Crystal	Space group	System	Theory	Remark	Result
HfO2	Pca21	Bi on Hf's site	DD-RSH-CAM	this method missed its lab check	most positive stable charge state 1 e; lowest thermodynamically stable charge state -1 e
otherwise H-covered 4H-SiC(11-20)	-	reaction Cl* + H* → HCl(g) (recombinative desorption) at two bonded surface atoms (Si-Cl and C-H), 1.07 nm² cell	RPBE//r2SCAN+rVV10	not checked against measurements	reaction energy ΔEr to the isolated products 3.26 eV
gaseous Mo(C4H6)	-	name: (butadiene)molybdenum	r2SCAN-D4//ωB97X-D3(BJ)	not checked against measurements; a ground state's spin is unsure	ionisation energy (vertical) 5.96 eV; adiabatic ionization energy 5.71 eV; E(neutral) − E(anion) with both at the neutral equilibrium geometry 0.65 eV; adiabatic electron affinity (AEA) 0.75 eV; vertical electron detachment energy of the anion 0.79 eV
dissociation of IrH₂F into IrH₂ and F in the gas phase	-	-	B2GP-PLYP-D3(BJ)//ωB97X-D3(BJ)	not checked against measurements	bond dissociation energy (BDE) at 0 K 3.98 eV
Sc at the Σ3 (111)[1-10] symmetric tilt grain boundary in fcc Cu	-	one solute atom per 0.66 nm²	r2SCAN	not checked against measurements	segregation energy to the free surface, referenced to a substitutional solute in bulk Cu, most favourable site on either fracture surface (negative favours segregation) -0.55 eV
(2×2)-O_hcp/Ru(0001) at θ_O = 0.25	-	Si atom (bonded to 4 O) of intact adsorbed Si(OEt)4, adsorbed at a surface density of 0.99 × 10¹⁴ per cm²	PBEsol ΔSCF on r2SCAN+rVV10 geometries	not checked against measurements; the hole is probably overscreened in this small cell	core-level Si 2p3/2 binding-energy shift (relative to Si bonded to 4 O in gaseous Si(OEt)4, after adding the adsorbate-free surface's work function) 0.56 eV
Ni(OH)(H₂O)₅²⁺ (aq)	-	octahedral coordination, spin quartet	ωB97M-V/SMD//B3LYP-D4 with no outer waters	a ligand is largely a radical, so the oxidation state is only formal	IAO partial charge of Ni 1.46 e; ⟨q_IAO⟩ of the H₂O ligands 0.10 e; net IAO charge on coordinated hydroxide 0.02 e; IAO charge on the most positive H 0.452 e; spin population on Ni 1.83
MoSi2	I4/mmm	free-standing 1.13 nm thick (110) film, 5 atomic layers, with 5.6 O atoms/nm² adsorbed in an ordered layer on the top face, 300 K, current along [1-1-1]	RPBE on rescaled r2SCAN geometries	not checked against measurements	G_ball/W 3.88 G₀/nm; ballistic electrical conductance divided by cross-section area 0.263 ×10¹⁵ S/m²; ballistic conductance per area normalized to the bulk value 1.81; conductivity relative to bulk at the same constant relaxation time 1.04; G_bal/G_bal,clean along the same crystal direction 0.809
adsorbate-free (111) surface of CoSi₂ whose outermost trilayer is Si-Co-Si	-	reaction MoO2Cl2 → MoO2Cl* + Cl*, slab cell with a surface area of 1.10 nm²	rev-vdW-DF2//r2SCAN+rVV10	r2SCAN+rVV10 missed its lab check on barriers; a higher saddle may lie on the way; other bonds change too; the adsorbed molecule has a nearly broken bond	Ea from the adsorbed state 0.22 eV
PtAl	P213	free-standing 1.03 nm thick (110) film, 18 atomic layers, both faces Al-terminated and cut 0.65 Å above the next Al/Pt layer, 300 K, current along [1-10]	RPBE on rescaled r2SCAN geometries	not checked against measurements	Sharvin conductance per unit width with EF shifted by -0.2 eV 6.09 G₀/nm; Sharvin conductance per unit width with EF shifted by -0.1 eV 5.82 G₀/nm; Sharvin conductance per unit width with EF shifted by +0.1 eV 5.00 G₀/nm; Sharvin conductance per unit width with EF shifted by +0.2 eV 4.97 G₀/nm
the gas-phase dissociative ionization e⁻ + AlCl2(NHMe) → AlCl2⁺ + NHMe + 2 e⁻	-	-	ωB97M-V//ωB97X-D3(BJ)	not checked against measurements	minimum energy thermochemically required for the reaction at 0 K 12.05 eV
the reaction SiCl2F2* → SiCl2F* + F* on Si-terminated MnP-type RhSi(011) (axes b < a < c)	-	-	harmonic transition-state theory on rev-vdW-DF2	this method missed its lab check on barriers; further bonds break past the saddle	log₁₀ of the forward rate constant kf (s⁻¹) at 200 °C 3.7; log₁₀ of the forward rate constant kf (s⁻¹) at 300 °C 5.2; log₁₀ of the forward rate constant kf (s⁻¹) at 400 °C 6.2; base-10 logarithm of the per-site reverse rate constant in s⁻¹ at 300 °C and unit coverages -4.1; log₁₀ of the surface reaction probability per collision from the gas phase at 300 °C -8.0